Relaxed structures from a DFT study of these cases, among others:
- the reaction 1/2 Br2(g) → Br(surface) on initially bare Al(100), after adsorbing 0.8 Br per nm²
- the reaction Br(g) → Br(surface) on initially bare Al(100), after adsorbing 0.8 Br per nm²
- the reaction HBr(g) → Br(surface) + 1/2 H2(g) on initially bare Al(100), after adsorbing 0.8 Br per nm²
- the removal of one surface atom as Al(g) on initially bare Al(100), after adsorbing 0.8 Br per nm²
- the removal of one surface atom as AlBr(g) on initially bare Al(100), after adsorbing 0.8 Br per nm²
- the removal of one surface atom as Al(g) on bare Al(100)
- the reaction 1/2 Br2(g) → Br(surface) on initially bare Al(100), after adsorbing 3.1 Br per nm²
- the reaction Br(g) → Br(surface) on initially bare Al(100), after adsorbing 3.1 Br per nm²

They can include metastable forms and reference structures, such as a clean host or a free molecule. Learned potentials proposed many of the starting structures, and made any amorphous part.

The starting surface (Al80), relaxed in r2SCAN+rVV10 with the first 32 atoms held:
80
Lattice="11.281 0 0 0 11.281 0 0 0 27" pbc="T T F"
Al 1.41 1.41 2
Al 4.23 1.41 2
Al 7.051 1.41 2
Al 9.871 1.41 2
Al 1.41 4.23 2
Al 4.23 4.23 2
Al 7.051 4.23 2
Al 9.871 4.23 2
Al 1.41 7.051 2
Al 4.23 7.051 2
Al 7.051 7.051 2
Al 9.871 7.051 2
Al 1.41 9.871 2
Al 4.23 9.871 2
Al 7.051 9.871 2
Al 9.871 9.871 2
Al 0 0 3.994
Al 2.82 0 3.994
Al 5.641 0 3.994
Al 8.461 0 3.994
Al 0 2.82 3.994
Al 2.82 2.82 3.994
Al 5.641 2.82 3.994
Al 8.461 2.82 3.994
Al 0 5.641 3.994
Al 2.82 5.641 3.994
Al 5.641 5.641 3.994
Al 8.461 5.641 3.994
Al 0 8.461 3.994
Al 2.82 8.461 3.994
Al 5.641 8.461 3.994
Al 8.461 8.461 3.994
Al 1.41 1.41 5.998
Al 4.231 1.41 5.998
Al 7.051 1.409 5.998
Al 9.871 1.41 5.998
Al 1.41 4.23 5.998
Al 4.23 4.23 5.998
Al 7.051 4.23 5.997
Al 9.871 4.23 5.997
Al 1.41 7.05 5.998
Al 4.231 7.051 5.998
Al 7.051 7.05 5.998
Al 9.871 7.05 5.997
Al 1.41 9.87 5.997
Al 4.23 9.871 5.998
Al 7.05 9.87 5.998
Al 9.871 9.87 5.998
Al 0 -0.001 8.007
Al 2.82 -0.001 8.006
Al 5.641 -0.001 8.007
Al 8.461 -0.001 8.007
Al 0.001 2.82 8.006
Al 2.821 2.82 8.005
Al 5.641 2.819 8.005
Al 8.461 2.82 8.005
Al 0.001 5.64 8.007
Al 2.821 5.64 8.006
Al 5.641 5.64 8.007
Al 8.461 5.64 8.006
Al 0 8.46 8.007
Al 2.82 8.46 8.006
Al 5.64 8.46 8.007
Al 8.461 8.46 8.005
Al 1.408 1.41 10.054
Al 4.229 1.408 10.054
Al 7.05 1.409 10.053
Al 9.87 1.41 10.054
Al 1.412 4.23 10.054
Al 4.231 4.228 10.054
Al 7.051 4.229 10.054
Al 9.871 4.229 10.053
Al 4.23 7.05 10.055
Al 7.051 7.049 10.054
Al 9.87 7.05 10.054
Al 1.41 7.05 10.055
Al 1.413 9.87 10.055
Al 4.233 9.87 10.054
Al 7.053 9.869 10.055
Al 9.874 9.87 10.054

The surface at one coverage (Al80Br), relaxed in r2SCAN+rVV10 with the first 32 atoms held:
81
Lattice="11.281 0 0 0 11.281 0 0 0 27" pbc="T T F"
Al 1.41 1.41 2
Al 4.23 1.41 2
Al 7.051 1.41 2
Al 9.871 1.41 2
Al 1.41 4.23 2
Al 4.23 4.23 2
Al 7.051 4.23 2
Al 9.871 4.23 2
Al 1.41 7.051 2
Al 4.23 7.051 2
Al 7.051 7.051 2
Al 9.871 7.051 2
Al 1.41 9.871 2
Al 4.23 9.871 2
Al 7.051 9.871 2
Al 9.871 9.871 2
Al 0 0 3.994
Al 2.82 0 3.994
Al 5.641 0 3.994
Al 8.461 0 3.994
Al 0 2.82 3.994
Al 2.82 2.82 3.994
Al 5.641 2.82 3.994
Al 8.461 2.82 3.994
Al 0 5.641 3.994
Al 2.82 5.641 3.994
Al 5.641 5.641 3.994
Al 8.461 5.641 3.994
Al 0 8.461 3.994
Al 2.82 8.461 3.994
Al 5.641 8.461 3.994
Al 8.461 8.461 3.994
Al 1.401 1.41 5.989
Al 4.229 1.41 5.992
Al 7.052 1.41 5.992
Al 9.88 1.41 5.989
Al 1.411 4.228 5.993
Al 4.234 4.235 6.003
Al 7.046 4.235 6.003
Al 9.87 4.228 5.993
Al 1.407 7.051 5.987
Al 4.241 7.051 6.028
Al 7.04 7.051 6.028
Al 9.874 7.051 5.987
Al 1.411 9.874 5.993
Al 4.234 9.867 6.003
Al 7.047 9.867 6.003
Al 9.87 9.874 5.993
Al 0 0.006 8.001
Al 2.815 0.004 7.991
Al 5.64 0.001 7.989
Al 8.466 0.004 7.991
Al 0 2.814 8.001
Al 2.815 2.816 7.991
Al 5.64 2.819 7.989
Al 8.466 2.816 7.991
Al 0 5.64 8.008
Al 2.8 5.632 7.994
Al 8.481 5.632 7.994
Al 0 8.461 8.008
Al 2.8 8.469 7.994
Al 8.481 8.469 7.994
Al 5.641 5.654 8.089
Al 5.641 8.448 8.089
Al 4.228 1.41 10.043
Al 7.053 1.41 10.043
Al 1.407 4.224 10.047
Al 4.211 4.183 10.022
Al 7.07 4.183 10.022
Al 9.873 4.224 10.047
Al 1.407 9.877 10.047
Al 4.211 9.919 10.022
Al 7.07 9.919 10.022
Al 9.873 9.877 10.047
Al 1.408 1.41 10.052
Al 9.873 1.41 10.052
Al 1.4 7.051 10.062
Al 4.135 7.051 10.093
Al 7.146 7.051 10.093
Al 9.882 7.051 10.062
Br 5.643 7.047 12.163

The surface at one coverage (Al80Br4), relaxed in r2SCAN+rVV10 with the first 32 atoms held:
84
Lattice="11.281 0 0 0 11.281 0 0 0 27" pbc="T T F"
Al 1.41 1.41 2
Al 4.23 1.41 2
Al 7.051 1.41 2
Al 9.871 1.41 2
Al 1.41 4.23 2
Al 4.23 4.23 2
Al 7.051 4.23 2
Al 9.871 4.23 2
Al 1.41 7.051 2
Al 4.23 7.051 2
Al 7.051 7.051 2
Al 9.871 7.051 2
Al 1.41 9.871 2
Al 4.23 9.871 2
Al 7.051 9.871 2
Al 9.871 9.871 2
Al 0 0 3.994
Al 2.82 0 3.994
Al 5.641 0 3.994
Al 8.461 0 3.994
Al 0 2.82 3.994
Al 2.82 2.82 3.994
Al 5.641 2.82 3.994
Al 8.461 2.82 3.994
Al 0 5.641 3.994
Al 2.82 5.641 3.994
Al 5.641 5.641 3.994
Al 8.461 5.641 3.994
Al 0 8.461 3.994
Al 2.82 8.461 3.994
Al 5.641 8.461 3.994
Al 8.461 8.461 3.994
Al 1.416 1.399 6.001
Al 4.226 1.416 5.994
Al 7.048 1.398 6.003
Al 9.866 1.406 5.98
Al 1.423 4.233 5.992
Al 4.225 4.231 5.989
Al 7.046 4.229 5.994
Al 9.867 4.244 5.983
Al 7.05 7.049 5.978
Al 9.864 7.042 5.978
Al 1.422 7.052 5.99
Al 4.226 7.053 5.986
Al 1.418 9.885 6.001
Al 4.223 9.863 5.991
Al 7.05 9.88 5.995
Al 9.87 9.872 5.97
Al 11.233 2.855 7.941
Al 8.486 8.424 7.944
Al 11.237 8.44 7.933
Al 2.815 0.002 8.023
Al 2.832 2.804 8.032
Al 5.628 2.787 8.033
Al 8.473 2.853 7.973
Al 2.806 5.646 7.993
Al 0.009 5.657 7.983
Al 5.661 5.659 7.961
Al 8.468 5.65 7.99
Al 5.637 8.483 8.015
Al 5.635 11.265 8.018
Al 8.481 11.271 8.031
Al 11.266 11.267 8.013
Al 2.844 8.486 8.064
Al 4.264 4.227 9.922
Al 4.301 7.054 9.946
Al 7.044 1.435 9.973
Al 9.897 1.37 10.001
Al 1.365 1.481 9.953
Al 1.397 4.184 10.021
Al 7.001 4.268 10.026
Al 9.918 4.315 10
Al 7.07 7.047 10.037
Al 1.375 7.101 10.047
Al 9.862 7.064 10.018
Al 1.345 9.814 9.976
Al 7.11 9.757 9.966
Al 9.877 9.832 10.015
Al 8.519 2.875 11.676
Al 2.895 5.641 11.675
Br 2.183 0.019 11.817
Br 6.16 11.093 11.791
Br 8.461 2.808 13.93
Br 2.942 5.52 13.927

The surface at one coverage (Al80Br8), relaxed in r2SCAN+rVV10 with the first 32 atoms held:
88
Lattice="11.281 0 0 0 11.281 0 0 0 27" pbc="T T F"
Al 1.41 1.41 2
Al 4.23 1.41 2
Al 7.051 1.41 2
Al 9.871 1.41 2
Al 1.41 4.23 2
Al 4.23 4.23 2
Al 7.051 4.23 2
Al 9.871 4.23 2
Al 1.41 7.051 2
Al 4.23 7.051 2
Al 7.051 7.051 2
Al 9.871 7.051 2
Al 1.41 9.871 2
Al 4.23 9.871 2
Al 7.051 9.871 2
Al 9.871 9.871 2
Al 0 0 3.994
Al 2.82 0 3.994
Al 5.641 0 3.994
Al 8.461 0 3.994
Al 0 2.82 3.994
Al 2.82 2.82 3.994
Al 5.641 2.82 3.994
Al 8.461 2.82 3.994
Al 0 5.641 3.994
Al 2.82 5.641 3.994
Al 5.641 5.641 3.994
Al 8.461 5.641 3.994
Al 0 8.461 3.994
Al 2.82 8.461 3.994
Al 5.641 8.461 3.994
Al 8.461 8.461 3.994
Al 1.411 7.053 5.949
Al 1.403 1.403 5.968
Al 4.219 1.405 6.019
Al 7.037 1.414 6.004
Al 9.888 1.408 5.997
Al 1.402 4.243 5.96
Al 4.23 4.236 5.988
Al 7.055 4.219 6.005
Al 9.861 4.241 5.979
Al 4.219 7.045 5.968
Al 7.048 7.048 5.972
Al 9.878 7.049 5.968
Al 1.404 9.885 5.999
Al 4.213 9.892 5.998
Al 7.054 9.891 5.998
Al 9.875 9.882 6.01
Al 2.782 2.872 7.949
Al 5.646 5.625 7.943
Al 0.023 8.439 7.94
Al 8.451 8.442 7.946
Al 5.624 8.477 7.912
Al 5.601 0.02 8.032
Al 8.462 0.02 7.98
Al 0.016 2.83 7.959
Al 5.644 2.772 8.024
Al 8.514 2.808 8.029
Al 0.012 5.664 7.972
Al 2.799 5.652 7.998
Al 8.437 5.676 7.999
Al 2.806 8.432 7.951
Al 2.788 11.254 8.048
Al 0.027 0.06 8.097
Al 9.842 9.871 9.847
Al 4.19 4.223 9.861
Al 7.101 4.202 9.945
Al 4.209 7.075 9.913
Al 4.221 9.792 9.947
Al 6.991 9.826 9.907
Al 4.154 1.434 9.982
Al 1.45 1.612 10.04
Al 10.041 4.266 9.953
Al 6.951 7.104 9.971
Al 7.222 1.379 10.137
Al 10.317 7.108 10.122
Al 1.42 9.584 10.075
Br 0.684 3.49 11.501
Br 1.118 7.544 11.576
Br 9.018 1.264 11.671
Al 5.505 5.564 11.671
Al 8.585 5.665 11.677
Al 8.522 8.514 11.662
Br 1.206 11.229 11.939
Br 5.453 1.364 12.057
Br 9.014 5.084 13.821
Br 5.112 5.64 13.885
Br 8.424 9.04 13.853

The surface at one coverage (Al80Br8), relaxed in r2SCAN+rVV10 with the first 32 atoms held:
88
Lattice="11.281 0 0 0 11.281 0 0 0 27" pbc="T T F"
Al 1.41 1.41 2
Al 4.23 1.41 2
Al 7.051 1.41 2
Al 9.871 1.41 2
Al 1.41 4.23 2
Al 4.23 4.23 2
Al 7.051 4.23 2
Al 9.871 4.23 2
Al 1.41 7.051 2
Al 4.23 7.051 2
Al 7.051 7.051 2
Al 9.871 7.051 2
Al 1.41 9.871 2
Al 4.23 9.871 2
Al 7.051 9.871 2
Al 9.871 9.871 2
Al 0 0 3.994
Al 2.82 0 3.994
Al 5.641 0 3.994
Al 8.461 0 3.994
Al 0 2.82 3.994
Al 2.82 2.82 3.994
Al 5.641 2.82 3.994
Al 8.461 2.82 3.994
Al 0 5.641 3.994
Al 2.82 5.641 3.994
Al 5.641 5.641 3.994
Al 8.461 5.641 3.994
Al 0 8.461 3.994
Al 2.82 8.461 3.994
Al 5.641 8.461 3.994
Al 8.461 8.461 3.994
Al 1.412 1.403 6.007
Al 4.222 1.408 5.963
Al 7.042 1.385 5.997
Al 9.86 1.397 5.97
Al 1.409 4.237 6.007
Al 4.241 4.244 5.971
Al 9.879 4.233 5.963
Al 7.059 4.256 5.996
Al 1.402 7.025 5.997
Al 4.22 7.037 5.97
Al 7.052 7.044 6.007
Al 9.863 7.049 5.963
Al 1.419 9.896 5.996
Al 4.239 9.873 5.963
Al 7.049 9.878 6.007
Al 9.882 9.885 5.971
Al 5.59 0.004 8.009
Al 8.47 0.008 8.01
Al 5.635 2.828 7.951
Al 8.466 2.813 7.951
Al 11.218 2.785 7.969
Al 2.883 2.857 7.969
Al 2.829 5.649 8.01
Al 5.632 5.634 8.009
Al 8.511 5.638 8.01
Al 11.231 5.645 8.009
Al 5.577 8.425 7.969
Al 2.826 8.453 7.951
Al 8.524 8.498 7.969
Al 11.275 8.469 7.951
Al 2.871 11.278 8.01
Al 11.272 11.274 8.009
Al 1.47 1.474 9.875
Al 1.349 4.169 9.875
Al 7.11 7.114 9.875
Al 6.99 9.809 9.875
Al 7.262 1.389 10.027
Al 6.839 4.253 10.026
Al 1.621 7.029 10.027
Al 1.199 9.893 10.026
Al 4.348 1.887 10.162
Al 9.752 3.755 10.161
Al 9.988 7.528 10.162
Al 4.112 9.395 10.161
Al 2.855 0.068 11.592
Br 9.297 1.786 11.618
Br 4.803 3.857 11.616
Al 11.244 5.574 11.592
Al 8.495 5.709 11.592
Br 3.657 7.426 11.618
Br 10.442 9.498 11.616
Al 5.603 11.214 11.592
Br 2.235 0.111 13.766
Br 0.583 5.532 13.766
Br 7.875 5.752 13.766
Br 6.225 11.172 13.765

The surface at one coverage (Al80Br12), relaxed in r2SCAN+rVV10 with the first 32 atoms held:
92
Lattice="11.281 0 0 0 11.281 0 0 0 27" pbc="T T F"
Al 1.41 1.41 2
Al 4.23 1.41 2
Al 7.051 1.41 2
Al 9.871 1.41 2
Al 1.41 4.23 2
Al 4.23 4.23 2
Al 7.051 4.23 2
Al 9.871 4.23 2
Al 1.41 7.051 2
Al 4.23 7.051 2
Al 7.051 7.051 2
Al 9.871 7.051 2
Al 1.41 9.871 2
Al 4.23 9.871 2
Al 7.051 9.871 2
Al 9.871 9.871 2
Al 0 0 3.994
Al 2.82 0 3.994
Al 5.641 0 3.994
Al 8.461 0 3.994
Al 0 2.82 3.994
Al 2.82 2.82 3.994
Al 5.641 2.82 3.994
Al 8.461 2.82 3.994
Al 0 5.641 3.994
Al 2.82 5.641 3.994
Al 5.641 5.641 3.994
Al 8.461 5.641 3.994
Al 0 8.461 3.994
Al 2.82 8.461 3.994
Al 5.641 8.461 3.994
Al 8.461 8.461 3.994
Al 1.41 1.416 5.961
Al 4.254 1.417 6.024
Al 7.051 1.408 5.955
Al 9.847 1.417 6.024
Al 1.41 4.231 5.955
Al 4.206 4.224 6.024
Al 7.05 4.224 5.961
Al 9.894 4.224 6.025
Al 7.051 7.049 5.955
Al 1.41 7.056 5.961
Al 4.254 7.058 6.024
Al 9.847 7.058 6.024
Al 1.41 9.872 5.955
Al 4.207 9.865 6.024
Al 7.05 9.864 5.961
Al 9.894 9.864 6.025
Al 0.044 0.049 7.974
Al 2.775 0.049 7.974
Al 0.04 2.806 8.025
Al 2.78 2.806 8.025
Al 5.68 2.835 8.026
Al 8.42 2.835 8.026
Al 5.685 5.592 7.974
Al 8.415 5.592 7.974
Al 0.044 5.69 7.974
Al 2.775 5.69 7.974
Al 0.04 8.447 8.025
Al 2.78 8.447 8.025
Al 5.68 8.476 8.026
Al 8.42 8.476 8.026
Al 5.686 11.233 7.974
Al 8.415 11.233 7.975
Al 4.184 1.393 9.896
Al 7.05 1.363 9.867
Al 9.917 1.395 9.896
Al 4.277 4.246 9.895
Al 9.824 4.245 9.896
Al 1.41 4.28 9.867
Al 4.184 7.033 9.896
Al 7.05 7.003 9.867
Al 9.917 7.035 9.895
Al 1.41 9.92 9.867
Al 4.277 9.886 9.895
Al 9.824 9.886 9.895
Al 7.044 0.186 12.149
Al 1.404 5.455 12.148
Al 7.045 5.825 12.149
Al 1.404 11.094 12.149
Br 3.173 1.487 12.248
Br 8.813 4.15 12.248
Br 3.173 7.13 12.248
Br 8.813 9.793 12.248
Br 10.912 1.484 12.252
Br 5.275 4.151 12.25
Br 10.914 7.129 12.251
Br 5.274 9.794 12.251
Br 7.045 1.217 14.16
Br 1.404 4.425 14.16
Br 7.045 6.856 14.16
Br 1.405 10.063 14.16

The surface at one coverage (Al80Br12), relaxed in r2SCAN+rVV10 with the first 32 atoms held:
92
Lattice="11.281 0 0 0 11.281 0 0 0 27" pbc="T T F"
Al 1.41 1.41 2
Al 4.23 1.41 2
Al 7.051 1.41 2
Al 9.871 1.41 2
Al 1.41 4.23 2
Al 4.23 4.23 2
Al 7.051 4.23 2
Al 9.871 4.23 2
Al 1.41 7.051 2
Al 4.23 7.051 2
Al 7.051 7.051 2
Al 9.871 7.051 2
Al 1.41 9.871 2
Al 4.23 9.871 2
Al 7.051 9.871 2
Al 9.871 9.871 2
Al 0 0 3.994
Al 2.82 0 3.994
Al 5.641 0 3.994
Al 8.461 0 3.994
Al 0 2.82 3.994
Al 2.82 2.82 3.994
Al 5.641 2.82 3.994
Al 8.461 2.82 3.994
Al 0 5.641 3.994
Al 2.82 5.641 3.994
Al 5.641 5.641 3.994
Al 8.461 5.641 3.994
Al 0 8.461 3.994
Al 2.82 8.461 3.994
Al 5.641 8.461 3.994
Al 8.461 8.461 3.994
Al 1.416 1.405 6.002
Al 4.217 1.417 5.991
Al 7.047 1.431 5.982
Al 9.87 1.401 5.975
Al 4.225 4.245 6.017
Al 7.034 4.246 6.006
Al 9.859 4.249 5.956
Al 1.426 4.25 5.986
Al 1.41 7.038 6
Al 7.048 7.024 5.987
Al 4.235 7.056 6.003
Al 9.881 7.059 5.984
Al 1.418 9.868 6.001
Al 4.225 9.868 5.997
Al 7.062 9.854 5.97
Al 9.887 9.87 5.994
Al 5.678 0.035 7.92
Al 8.449 0.008 7.926
Al 11.224 2.84 7.903
Al 8.5 5.63 7.929
Al 2.845 2.826 8.043
Al 8.451 2.842 7.97
Al 11.273 5.678 8.048
Al 2.833 8.431 8
Al 5.656 8.378 8.043
Al 8.44 8.451 7.951
Al 0.014 11.265 8.033
Al 2.773 11.267 8.019
Al 5.618 2.895 8.079
Al 2.813 5.634 8.058
Al 5.636 5.641 8.134
Al 0.042 8.453 8.073
Al 4.254 9.831 9.833
Al 4.241 1.315 9.911
Al 9.861 1.425 9.896
Al 1.33 4.187 9.897
Al 9.815 9.842 9.881
Al 6.995 9.912 9.912
Al 1.353 1.473 9.997
Al 7.049 1.464 9.971
Al 9.84 4.243 10.048
Al 7.207 7.032 10.034
Al 9.915 7.045 10.023
Al 7.094 4.273 10.06
Al 8.486 11.271 11.65
Br 3.325 9.098 11.991
Br 2.24 4.917 12.136
Al 3.574 0.267 12.2
Br 1.251 0.788 12.506
Br 5.987 4.03 12.48
Br 6.841 7.666 12.549
Br 10.851 7.46 12.559
Br 9.995 3.763 12.853
Al 0.256 5.391 13.43
Br 8.706 11.214 13.89
Al 6.256 5.859 14.008
Br 4.781 0.662 14.053
Br 4.253 6.36 14.904
Br 7.958 5.528 15.437
Br 0.72 5.453 15.607

The surface at one coverage (Al80Br16), relaxed in r2SCAN+rVV10 with the first 32 atoms held:
96
Lattice="11.281 0 0 0 11.281 0 0 0 27" pbc="T T F"
Al 1.41 1.41 2
Al 4.23 1.41 2
Al 7.051 1.41 2
Al 9.871 1.41 2
Al 1.41 4.23 2
Al 4.23 4.23 2
Al 7.051 4.23 2
Al 9.871 4.23 2
Al 1.41 7.051 2
Al 4.23 7.051 2
Al 7.051 7.051 2
Al 9.871 7.051 2
Al 1.41 9.871 2
Al 4.23 9.871 2
Al 7.051 9.871 2
Al 9.871 9.871 2
Al 0 0 3.994
Al 2.82 0 3.994
Al 5.641 0 3.994
Al 8.461 0 3.994
Al 0 2.82 3.994
Al 2.82 2.82 3.994
Al 5.641 2.82 3.994
Al 8.461 2.82 3.994
Al 0 5.641 3.994
Al 2.82 5.641 3.994
Al 5.641 5.641 3.994
Al 8.461 5.641 3.994
Al 0 8.461 3.994
Al 2.82 8.461 3.994
Al 5.641 8.461 3.994
Al 8.461 8.461 3.994
Al 1.402 1.408 5.994
Al 4.227 1.416 5.97
Al 7.069 1.408 5.959
Al 9.872 1.409 5.996
Al 1.408 4.23 6.01
Al 4.236 4.231 5.987
Al 7.045 4.231 6.006
Al 9.873 4.227 6.009
Al 4.239 7.049 5.994
Al 7.05 7.049 5.996
Al 9.853 7.049 5.959
Al 1.413 7.056 5.97
Al 1.404 9.871 5.987
Al 4.232 9.871 6.01
Al 7.049 9.867 6.008
Al 9.877 9.871 6.006
Al 5.649 2.781 7.939
Al 11.273 8.422 7.94
Al 2.76 0.039 8.011
Al 8.524 0.046 8.042
Al 2.806 2.788 8
Al 8.483 2.793 8.048
Al 11.274 2.82 8.048
Al 11.269 5.634 7.994
Al 2.881 5.68 8.012
Al 8.398 5.686 8.042
Al 2.835 8.429 8
Al 8.438 8.434 8.048
Al 5.647 8.46 8.048
Al 5.652 11.274 7.994
Al 5.641 5.634 8.081
Al -0.001 11.274 8.081
Al 4.213 4.156 9.946
Al 1.516 4.254 9.938
Al 1.427 9.797 9.946
Al 4.125 9.895 9.938
Al 4.219 1.42 9.98
Al 6.964 1.435 10.009
Al 9.787 4.332 10.008
Al 1.421 7.061 9.98
Al 9.957 7.076 10.009
Al 7.135 9.972 10.008
Al 7.053 4.171 10.064
Al 9.868 9.813 10.064
Br 0.084 3.681 11.877
Br 5.555 9.323 11.877
Br 10.256 0.18 12.199
Br 6.672 5.818 12.2
Br 3.163 1.222 12.46
Br 2.479 6.861 12.459
Br 6.934 1.668 13.15
Br 9.991 7.311 13.15
Al 4.843 1.716 14.068
Al 0.8 7.357 14.067
Al 6.269 5.466 14.517
Al 10.657 11.109 14.516
Br 4.286 4.009 14.57
Br 1.358 9.65 14.568
Br 0.221 1.767 15.298
Br 5.425 7.407 15.297
Br 8.005 4.484 15.531
Br 8.921 10.127 15.53
Br 4.532 0.417 15.86
Br 1.112 6.06 15.86

The surface at one coverage (Al80Br16), relaxed in r2SCAN+rVV10 with the first 32 atoms held:
96
Lattice="11.281 0 0 0 11.281 0 0 0 27" pbc="T T F"
Al 1.41 1.41 2
Al 4.23 1.41 2
Al 7.051 1.41 2
Al 9.871 1.41 2
Al 1.41 4.23 2
Al 4.23 4.23 2
Al 7.051 4.23 2
Al 9.871 4.23 2
Al 1.41 7.051 2
Al 4.23 7.051 2
Al 7.051 7.051 2
Al 9.871 7.051 2
Al 1.41 9.871 2
Al 4.23 9.871 2
Al 7.051 9.871 2
Al 9.871 9.871 2
Al 0 0 3.994
Al 2.82 0 3.994
Al 5.641 0 3.994
Al 8.461 0 3.994
Al 0 2.82 3.994
Al 2.82 2.82 3.994
Al 5.641 2.82 3.994
Al 8.461 2.82 3.994
Al 0 5.641 3.994
Al 2.82 5.641 3.994
Al 5.641 5.641 3.994
Al 8.461 5.641 3.994
Al 0 8.461 3.994
Al 2.82 8.461 3.994
Al 5.641 8.461 3.994
Al 8.461 8.461 3.994
Al 1.392 1.402 6.011
Al 4.226 1.403 5.978
Al 7.063 1.407 5.995
Al 9.87 1.407 5.994
Al 1.409 4.234 6.012
Al 4.217 4.237 5.97
Al 7.065 4.24 5.984
Al 9.868 4.236 5.976
Al 1.399 7.049 5.987
Al 4.234 7.046 5.978
Al 7.071 7.046 6.01
Al 9.875 7.054 5.991
Al 1.395 9.873 5.988
Al 4.242 9.873 5.975
Al 7.051 9.872 6.022
Al 9.872 9.872 5.982
Al 5.591 2.846 7.888
Al 5.586 5.639 7.947
Al 2.868 8.47 7.903
Al 2.873 11.264 7.945
Al 8.455 0.02 8.017
Al 0.002 2.815 8.037
Al 2.786 2.827 8.014
Al 8.516 2.849 8.016
Al 2.791 5.628 8.02
Al 8.494 5.635 8.044
Al 0.009 5.654 7.996
Al 5.671 8.455 8.023
Al 8.457 8.464 8.05
Al 11.232 8.461 8.037
Al 11.245 11.242 8.049
Al 5.665 11.255 8.027
Al 7.033 1.504 9.887
Al 4.143 4.205 9.914
Al 7.04 4.221 9.892
Al 1.443 7.097 9.933
Al 1.427 9.813 9.934
Al 4.329 9.794 9.931
Al 1.41 1.351 9.954
Al 4.278 1.462 9.984
Al 7.027 7.016 9.999
Al 4.188 7.07 10.051
Al 2.932 11.164 11.576
Al 5.567 5.441 11.677
Br 0.159 5.976 11.682
Br 8.256 0.714 11.835
Br 0.223 2.348 11.943
Br 8.483 7.978 11.943
Br 5.44 2.736 13.207
Br 5.679 9.949 13.252
Br 8.844 4.115 13.408
Br 2.641 8.117 13.424
Br 10.755 10.277 13.634
Al 7.628 2.216 13.686
Al 1.35 6.279 13.821
Al 7.061 8.251 13.837
Br 2.817 0.48 13.907
Al 0.469 0.996 13.941
Br 2.637 4.414 13.928
Br 5.811 6.202 13.962
Br 11.065 6.497 15.402
Br 7.827 1.033 15.573
Br 0.134 2.212 15.775
Br 8.021 8.424 15.836

The surface at one coverage (Al80Br24), relaxed in r2SCAN+rVV10 with the first 32 atoms held:
104
Lattice="11.281 0 0 0 11.281 0 0 0 27" pbc="T T F"
Al 1.41 1.41 2
Al 4.23 1.41 2
Al 7.051 1.41 2
Al 9.871 1.41 2
Al 1.41 4.23 2
Al 4.23 4.23 2
Al 7.051 4.23 2
Al 9.871 4.23 2
Al 1.41 7.051 2
Al 4.23 7.051 2
Al 7.051 7.051 2
Al 9.871 7.051 2
Al 1.41 9.871 2
Al 4.23 9.871 2
Al 7.051 9.871 2
Al 9.871 9.871 2
Al 0 0 3.994
Al 2.82 0 3.994
Al 5.641 0 3.994
Al 8.461 0 3.994
Al 0 2.82 3.994
Al 2.82 2.82 3.994
Al 5.641 2.82 3.994
Al 8.461 2.82 3.994
Al 0 5.641 3.994
Al 2.82 5.641 3.994
Al 5.641 5.641 3.994
Al 8.461 5.641 3.994
Al 0 8.461 3.994
Al 2.82 8.461 3.994
Al 5.641 8.461 3.994
Al 8.461 8.461 3.994
Al 1.411 1.41 6.012
Al 4.23 1.412 6.011
Al 7.051 1.41 6.012
Al 9.871 1.412 6.011
Al 1.408 4.23 6.019
Al 4.229 4.233 6.019
Al 7.049 4.23 6.019
Al 9.869 4.233 6.019
Al 1.411 7.05 6.012
Al 4.231 7.053 6.012
Al 7.051 7.05 6.012
Al 9.871 7.053 6.012
Al 1.408 9.87 6.019
Al 4.228 9.873 6.019
Al 7.049 9.87 6.019
Al 9.869 9.873 6.019
Al 5.639 0.037 7.885
Al 11.28 0.037 7.885
Al 2.819 2.785 7.885
Al 8.46 2.785 7.885
Al 5.639 5.678 7.885
Al 11.28 5.678 7.885
Al 2.819 8.425 7.885
Al 8.46 8.425 7.885
Al 5.636 2.884 8.141
Al 11.277 2.884 8.141
Al 2.816 5.578 8.141
Al 8.457 5.578 8.141
Al 5.636 8.524 8.141
Al 11.277 8.524 8.141
Al 2.816 11.219 8.141
Al 8.457 11.219 8.141
Br 5.627 0.153 10.751
Br 11.268 0.153 10.751
Br 2.807 2.667 10.752
Br 8.448 2.667 10.752
Br 5.627 5.794 10.751
Br 11.268 5.794 10.751
Br 2.807 8.308 10.751
Br 8.447 8.307 10.751
Al 3.004 0.09 10.934
Al 8.644 0.09 10.934
Al 0.184 2.731 10.935
Al 5.824 2.731 10.935
Al 3.004 5.731 10.935
Al 8.644 5.731 10.935
Al 0.184 8.371 10.934
Al 5.824 8.371 10.934
Al 5.565 3.038 13.628
Al 11.206 3.038 13.628
Al 2.745 5.423 13.628
Al 8.386 5.423 13.628
Al 5.565 8.679 13.627
Al 11.206 8.678 13.627
Al 2.745 11.063 13.627
Al 8.385 11.063 13.627
Br 3.128 3.013 13.964
Br 8.769 3.012 13.964
Br 0.308 5.449 13.963
Br 5.949 5.449 13.963
Br 3.128 8.653 13.963
Br 8.769 8.652 13.963
Br 0.308 11.089 13.963
Br 5.949 11.09 13.962
Br 3.189 0.222 15.833
Br 8.829 0.222 15.834
Br 0.37 2.599 15.834
Br 6.01 2.599 15.834
Br 3.191 5.864 15.833
Br 8.831 5.863 15.834
Br 0.369 8.239 15.834
Br 6.009 8.239 15.833
